La on Al's site next to interstitial Cu in α-Al2O3 (R-3c) (charge +3, spin 1, about C1 symmetry, nucleus: O with 4 Al at 1.90 to 2.13 Å and 1 Cu at 1.92 Å, 1.92 Å from the atom with the most spin) was studied in PBEsol on HSE06 geometries (remark: the sign means little, as η is near 1), where its electric quadrupole interaction constant eQV_zz/h of O-17 equals -3.37 MHz.
Within r2SCAN on HSE06 geometries, Zn on Y's site in cubic Y2O3 (Ia-3) (charge -2, spin 1/2, on the Y site with 6 O at a mean 2.28 Å, about C1 symmetry, nucleus: O with 1 Zn at 2.01 Å and 3 Y at 2.23 to 2.29 Å, 2.01 Å from the atom with the most spin) (remark: this charge is never the stable one) is found to have an electric quadrupole interaction constant eQV_zz/h of O-17 of -2.16 MHz and a N↑ − N↓ in the atom's Voronoi cell of 0.073 electrons.
Re on Si's site in α-quartz SiO2 (P3221) (charge +2, spin 1/2, about C2 symmetry, nucleus: O with 1 Si at 1.73 Å and 1 Re at 1.77 Å, 1.77 Å from the atom with the most spin, mean of 2 alike) was studied in r2SCAN on HSE06 geometries, where its electric quadrupole interaction constant eQV_zz/h of O-17 equals -4.35 MHz and its N↑ − N↓ in the atom's Voronoi cell equals 0.098 electrons.
Within HSE, a pair made of substitutional F on the O site and substitutional Al on the Si site in zircon (ZrSiO$_4$) (charge -1, spin 1/2, about Cs symmetry, nucleus: O with 1 Si at 1.61 Å and 2 Zr at 2.19 to 2.21 Å, 2.21 Å from the atom with the most spin, mean of 2 alike) (remark: the sign means little, as η is near 1) is found to have an electric quadrupole interaction constant eQV_zz/h of O-17 of -2.71 MHz and a quadrupolar asymmetry parameter η$_Q$ of 0.96.